First-principles data

Be₂CuPd (P4/mmm) by anisotropic Eliashberg theory in PBEsol -> superconducting temperature by anisotropic Eliashberg theory 0.2 K
Al₂NiSrSi (I4mm) by anisotropic Eliashberg theory in PBEsol -> superconducting temperature by anisotropic Eliashberg theory 0.0 K
SnNa (P4/mmm) by anisotropic Eliashberg theory in PBEsol -> superconducting temperature by anisotropic Eliashberg theory 2.9 K
PtBaAs (P6₃/mmc) by anisotropic Eliashberg theory in PBEsol -> superconducting temperature by anisotropic Eliashberg theory 6.4 K
BiIn₂AgBa (I4mm) by anisotropic Eliashberg theory in PBEsol -> superconducting temperature by anisotropic Eliashberg theory 0.9 K
TiSc₂N₃ (P3̄m1) by anisotropic Eliashberg theory in PBEsol -> superconducting temperature by anisotropic Eliashberg theory 0.2 K
Zr2TiMoGe2 (Immm) by anisotropic Eliashberg theory in PBEsol -> superconducting temperature by anisotropic Eliashberg theory 0.0 K
Rh6BiSbAs3 (P-6m2) by anisotropic Eliashberg theory in PBEsol -> superconducting temperature by anisotropic Eliashberg theory 0.7 K
Ru₂CaP₂ (I4/mmm) by anisotropic Eliashberg theory in PBEsol -> superconducting temperature by anisotropic Eliashberg theory 0.0 K
LaPdSn (P-62m) by anisotropic Eliashberg theory in PBEsol -> superconducting temperature by anisotropic Eliashberg theory 0.0 K
AuCa (Cmcm) by anisotropic Eliashberg theory in PBEsol -> superconducting temperature by anisotropic Eliashberg theory 0.0 K
hexagonal ReB2 (P63/mmc) by anisotropic Eliashberg theory in PBEsol -> superconducting temperature by anisotropic Eliashberg theory 0.0 K
HfY₂N₃ (Immm) by anisotropic Eliashberg theory in PBEsol -> superconducting temperature by anisotropic Eliashberg theory 0.3 K
YRh3B2 (P6/mmm) by anisotropic Eliashberg theory in PBEsol -> superconducting temperature by anisotropic Eliashberg theory 3.9 K
ZnPtSc (Cmcm) by anisotropic Eliashberg theory in PBEsol -> superconducting temperature by anisotropic Eliashberg theory 0.0 K
Ga₂BaGe₂ (I4/mmm) by anisotropic Eliashberg theory in PBEsol -> superconducting temperature by anisotropic Eliashberg theory 5.1 K
BaMoOsP2 (I-4m2) by anisotropic Eliashberg theory in PBEsol -> superconducting temperature by anisotropic Eliashberg theory 2.1 K
Au₃Cu (Pm3̄m) by anisotropic Eliashberg theory in PBEsol -> superconducting temperature by anisotropic Eliashberg theory 0.0 K
Ag₂Th (P6/mmm) by anisotropic Eliashberg theory in PBEsol -> superconducting temperature by anisotropic Eliashberg theory 0.0 K
IrScSi₂ (Pnma) by anisotropic Eliashberg theory in PBEsol -> superconducting temperature by anisotropic Eliashberg theory 0.0 K
RaPdHgIn2 (I4mm) by anisotropic Eliashberg theory in PBEsol -> superconducting temperature by anisotropic Eliashberg theory 1.4 K
TiLiSiAs (P4/nmm) by anisotropic Eliashberg theory in PBEsol -> superconducting temperature by anisotropic Eliashberg theory 0.0 K
1T-Nb₂CS₂ (P3̄m1) by anisotropic Eliashberg theory in PBEsol -> superconducting temperature by anisotropic Eliashberg theory 1.3 K; vs observed: Nb2CS2 (Tm2S2C type): superconducting temperature 7.6 K
PaAs (Fm-3m) by anisotropic Eliashberg theory in PBEsol -> superconducting temperature by anisotropic Eliashberg theory 0.0 K